Calculated properties

Crystal & Symmetry & Functional & Remark & Mixing enthalpy with respect to Cm InGa$_3$P$_2$As$_2$ and Cm AlGa$_3$P$_2$As$_2$ [meV per atom] \\
\hline
triclinic ordered Al$_{0.125}$In$_{0.125}$Ga$_{0.75}$P$_{0.5}$As$_{0.5}$ & P1, No. 1 & DFT-r2SCAN & doubtful: it includes the strain energy of another functional's geometry & 1.266 \\